CoPt3Ni4 in C2/m, no. 12 by r²SCAN => volume per atom 12.7 Å^3/atom
HfTa2TiO8 in P2/m, no. 10, at 5 GPa by r²SCAN => volume per atom 11.5 Å^3/atom
Pd4Cu5 in Immm, no. 71 by r²SCAN => volume per atom 13.1 Å^3/atom
Hf2GaN in P63/mmc by PET-OMat-S (machine-learned potential) => volume per atom 15.6 Å^3/atom